Calculations on monoclinic Ba2LaIrO6 in C2/m, no. 12 with DFT (r2SCAN) yield an E_form of -2.57 eV atom⁻¹.
With AM05, we obtain for tetragonal AgCu3Al3 in I4mm, no. 107 (remark: doubtful: it includes the strain energy of another functional's geometry) an E_form of -0.12 eV atom⁻¹.
With WC, we obtain for In6GaN7 in R3 (remark: doubtful: it includes the strain energy of another functional's geometry) an E_form of -0.21 eV atom⁻¹.
Calculations on tetragonal Y2ScInN in P4/mmm, no. 123 with DFT (PBEsol) yield an E_form of -1.15 eV atom⁻¹.
With DFT (PBEsol), we obtain for cubic SrPtGe in P2_13, no. 198 an E_form of -0.89 eV atom⁻¹.
With rMS-RPBEl, we obtain for tetragonal MnRhAu in P4/nmm, no. 129 (remark: doubtful: it includes the strain energy of another functional's geometry) an E_form of -0.16 eV atom⁻¹.
With PET-OMat-S (machine-learned potential), we obtain for WRu in Pmma an E_form of 0.07 eV atom⁻¹.
Calculations on orthorhombic ThSeF2 in Pmmn, no. 59 with DFT (PBEsol) yield an E_form of -3.24 eV atom⁻¹.
Calculations on tetragonal Ca4SnTe5 in I4/mmm, no. 139 with DFT (r2SCAN) yield an E_form of -1.58 eV atom⁻¹.
With RPA@r2SCAN, we obtain for YGe2 in P6/mmm an E_form of -0.48 eV atom⁻¹.
With DFT (r2SCAN), we obtain for GdAsO4 in I41/a an E_form of -2.57 eV atom⁻¹.
With rVV10, we obtain for trigonal SnTiMoSe6 in P3m1, no. 156 an E_form of -0.52 eV atom⁻¹.
Calculations on triclinic MgZn3Hg2S6 in P1, no. 1 with DFT (PBEsol) yield an E_form of -0.71 eV atom⁻¹.
Calculations on tetragonal ordered PbSnSe1.5Te0.5 in P4mm, no. 99 with DFT (LDA) (remark: doubtful: it includes the strain energy of another functional's geometry) yield an E_form of -0.38 eV atom⁻¹.
With PET-OMat-S (machine-learned potential), we obtain for rhombohedral YIrH6 in R-3m, no. 166 an E_form of -0.46 eV atom⁻¹.
With mBEEF, we obtain for orthorhombic ordered In0.6Al0.4Sb0.8As0.2 in Imm2, no. 44 an E_form of -0.25 eV atom⁻¹.